DFT results

ZnSc2ZrN4 (I-4) by vdW-DF3-opt1 -> calculated E_g^dir 2.695 eV
LaCaNaBr6 (#143) by WC -> calculated E_g^dir 3.150 eV
WMgS4 (#13), -1.5% equibiaxial strain in (100) by rSCAN (remark: doubtful: the gap is so narrow that the bands may be crossed or inverted) -> calculated E_g^dir 0.152 eV
zirconium(IV) nitride (#166) by LDA -> calculated E_g^dir 0.910 eV [measured: Zr3N4 (cubic Th3P4 type, I-43d): band gap 1.6 eV (direct; spectroscopy combined with theory, soft X-ray spectroscopy)]
B3 magnesium selenide by r²SCANh -> calculated E_g^dir 3.880 eV [measured: band gap 4.05 eV (zinc blende, 300 K)]
ordered In0.25Al0.75P (#115), pressurized to 1 GPa by r2SCAN -> calculated E_g^dir 1.883 eV
Hg2CdMgSe4 (#121), uniaxial strain ε = +1.6% along [100] by r2SCAN -> calculated E_g^dir 0.616 eV
Au4H4SeS3 (Cm) by ωB97X -> calculated E_g^dir 6.617 eV
CdYCsCl6 (#149), lattice parameters set to CsYCdBr6 values by PBE0-1/3 -> calculated E_g^dir 6.718 eV
Hf3S2Se3Te (Cm) by r²SCAN0 -> calculated E_g^dir 1.600 eV
In3GaSe4 (Cmcm) by HSE06 -> calculated E_g^dir 1.008 eV
bismuth(III) phosphate (#63) by DD-RSH-CAM -> calculated E_g^dir 6.803 eV
ordered InSe0.5S0.5 (#160) by GAM (remark: doubtful: it relaxed to a cell whose proportions differ from the given one's by over 8%) -> calculated E_g^dir 0.816 eV
In2Al3P4As (R3m) by HSE12s -> calculated E_g^dir 1.841 eV, harmonic mean of the directional hole effective masses 0.292 m0
orthorhombic cesium lead tribromide, uniaxial strain ε = +2.4% along [100] by TPSS -> calculated E_g^dir 3.189 eV
K2ThBr6 (P-31m), -2% uniaxial strain along [11-20] by HSEsol -> calculated E_g^dir 5.603 eV